trigonal AlBP₂ [P3m1, No. 156] (uniaxial strain ε = -1% along [112̄0]) was studied in r2SCAN, where its mean atomic volume equals 16 A^3/atom.